{"formula": "Ge₃Si₁₃", "sg": "C2, #5", "case": "neutral Si vacancy (site 4 of 7), 48-atom cell", "xc": "HSE06", "theoretical gap between filled and empty levels [eV]": 0.000}
{"formula": "tin disulfide (SnS₂)", "sg": "I-42d, #122", "case": "Bi-on-Sn substitution, 1 in 10", "xc": "DD-r2SCANH", "theoretical gap between filled and empty levels [eV]": 1.552, "net spin moment of the cell [μB]": 1, "largest spin moment on one atom [μB]": 0.161}
{"formula": "Li₂CoCrO₄", "sg": "P2/m, #10", "case": "Ni-on-Co substitution, 1 in 8", "xc": "HSEsol", "theoretical gap between filled and empty levels [eV]": 2.139, "net spin moment of the cell [μB]": 1, "largest spin moment on one atom [μB]": 2.536}
{"formula": "Ag₂BiO₃", "sg": "Pnn2, #34", "case": "Br-on-O substitution (site 1 of 3), 1 in 12", "xc": "HISS", "theoretical gap between filled and empty levels [eV]": 1.152, "net spin moment of the cell [μB]": 1, "largest spin moment on one atom [μB]": 0.195}